Si$_4$O$_5$N$_2$ with an amorphous structure, one He atom, at one cell's lowest site, centred 2.78 Å from the nearest atom of the undisturbed glass, closest contact He to O 2.80 Å | r2SCAN on r2SCAN+rVV10 geometries (remark: not checked against measurements; a learned potential made the glass) | solution energy (from the free gas, negative if bound) 0.02 eV
bare W(110) versus amorphous Si3N4 with 4.3 NH2 and 4.3 NH per nm², initial uptake of bis(diethylamino)silane after the inhibitor aniline (100 Pa; a full layer wherever it stays), precursor at 10 Pa | transition-state theory on r2SCAN+rVV10 (no better than guessing on published processes) (remark: this method missed its lab check on sticking probabilities; first steps on ideal surfaces, not a film's selectivity; one patch of a glass that a learned potential made; the slab has a lower form; this approach missed its lab check on selectivity; uptake on W(110) may be too high) | log10 of the uptake rate on W(110) over that on Si3N4 (150 °C) 13.0 | log10 of the uptake rate on W(110) over that on Si3N4 (250 °C) 11.9 | log10 of the uptake rate on W(110) over that on Si3N4 (350 °C) 11.2
amorphous Si$_3$N$_4$ with 4.3×10¹⁴ cm⁻² NH$_2$ and 4.3×10¹⁴ cm⁻² NH, reaction N-H* + Ru(tmm)(CO)3 → N-Ru(CO)3(tmm·H)* (Ru(tmm)(CO)3 = tricarbonyl(trimethylenemethane)ruthenium) at a full inhibitor layer of acetylacetone (enol) (bound by Hacac + NH2* → C5H7O2* + NH3; 3.4 per nm²), less one molecule per cell,, 1.16 nm² cell | ωB97M-V//r2SCAN+rVV10 (remark: not checked against measurements; its edge-sharing tetrahedra may be unusually reactive; one patch of a glass that a learned potential made; other bonds change too; the slab has a lower form) | reaction energy (from the separated reactants to the adsorbed products) 0.91 eV
hydroxylated (0001) slab of wurtzite ZnO (bridging OH: 5.6 nm⁻²), surface Zn atom (bonded to 4 O, and to N of the adsorbate; 0.7 Å below the adsorbate-free surface's top heavy atom) beside the adsorbed product of the step O-H* + Sn(NMe2)4 → O-Sn(NMe2)3* + HNMe2, coverage 0.92 per nm² | r2SCAN ΔSCF on r2SCAN+rVV10 geometries (remark: its lab check passed, but had no case like this; the slab has an unscreened polarization field; the slab's own field lowers the top's lines by roughly 0.2 eV against the substrate's; its calibration, in a metal, may not carry over; the product may have lower forms) | core-level Zn 2p3/2 binding energy (from the vacuum level of the adsorbate-free surface, calibrated to one measured line) 1024.16 eV
amorphous In-Zn-O with In:Zn = 1:2, In atom (bonded to 6 O at 2.07 to 2.46 Å), defect-free, quenched sample 2 | r2SCAN (remark: such values missed their lab check, which had only other elements; a learned potential made the glass) | quadrupole coupling C_Q of ¹¹⁵In -219 MHz | field-gradient asymmetry η 0.79
orthorhombic Si$_2$N$_2$O (Cmc2$_1$, no. 36), $\mathrm{F_{O}}$-$\mathrm{V_{O}}$ pair, charge +1, atom: Si with 3 N at 1.68 Å and 1 F at 1.79 Å, 1.8 Å from the defect | PBEsol ΔSCF on r2SCAN geometries (remark: such values missed their lab check; the frozen core may make Si's shifts 10 to 20% too large) | core-level Si 2p binding-energy shift (relative to the perfect crystal) 1.36 eV
monoclinic HfO$_2$, point defect $\mathrm{N_{i}}$ | DD-RSH-CAM (remark: a lower state may be missing; this method missed its lab check) | transition level above valence band (+3/+2) 1.56 eV | transition level below conduction band (+3/+2) 5.22 eV | transition level above valence band (+2/+1) 2.88 eV | transition level below conduction band (+2/+1) 3.91 eV
a-InGaZnO (In:Ga:Zn = 5:1:3), O atom (neighbours Zn at 2.08 Å (which has 4 O), In at 2.17 Å (4 O), In at 2.22 Å (5 O), In at 2.35 Å (5 O); 2.0 Å from the defect) at an O vacancy (charge +1; the missing O was bonded to 4 In; nearest metals In at 1.9 Å, In at 2.1 Å, In at 2.1 Å, In at 2.5 Å and Zn at 3.2 Å) | HSE06 on r2SCAN geometries (remark: a learned potential made the glass; the structure isn't a minimum in HSE06; it may ionize in a larger cell; this form is never the stable one in HSE06) | net s spin on the atom (in its PAW sphere) 0.010 electrons | net p spin on the atom (in its PAW sphere) 0.050 electrons
Si (Fd-3m), Rh on Si's site at the 90° Shockley partial, Burgers vector 1/6⟨112⟩, line along ⟨110⟩, glide plane (111), core structure: glide set, with the double-period reconstruction, one defect per 15.4 Å of line | r2SCAN (remark: this method missed its lab check) | binding energy to the dislocation (positive if they attract, Fermi level 0.07 eV above the valence band) 0.28 eV | binding energy to the dislocation (positive if they attract, Fermi level 0.59 eV above the valence band) 1.09 eV
Ca+Zr co-substituted rocksalt GaN (cation-site fractions: 8.33% Ca, 8.33% Zr), stress-free, one quasi-random Ga40Ca4Zr4N48 cell | r2SCAN (remark: the same calculation in HSE06 missed its lab check) | computed band gap (counting any defect levels) 2.0 eV
cubic TiN (Fm$\bar{3}$m, no. 225), point defect $\mathrm{Cl_{i}}$, most stable site, Cl taken from HCl with release of H2 | PBEsol on rescaled r2SCAN geometries (remark: not checked against measurements; the small cell strains the interstitial, raising its energy) | solution energy (without zero-point energy) 9.13 eV | solution energy (with zero-point energy from r2SCAN) 9.14 eV
C in place of N at the 180° domain wall on (21-30) in wurtzite AlN, an IDB* with a kink every 2½ cells, whose step moves those kinks, charge -1, one defect per 123 Å² of wall | PBEsol on r2SCAN+rVV10 geometries (remark: not checked against measurements; uncorrected for its images' field, which can attract the wall) | binding energy to the wall (positive if they attract) 0.010 eV | size of its energy difference between the two domains 0.000 eV